Simulation summary

LiUBr2Cl4 (C2) | r2SCAN+rVV10 | DOS effective mass md* of the conduction band: 26 mₑ | effective density of states for electrons at T = 300 K: 3.4e+21 cm⁻³ | spacing of the two lowest conduction bands in the spin channel of the CBM: 0.00 eV | mh* (DOS): 26 mₑ | valence-band effective DOS at 300 K: 3.4e+21 cm⁻³ | spacing between the uppermost valence band and the next one of like spin: 0.34 eV
Sc6TeO12 (R-3) | r²SCAN | hole eff. mass (ab plane): 5.4 mₑ | c-axis hole effective mass: 3.1 mₑ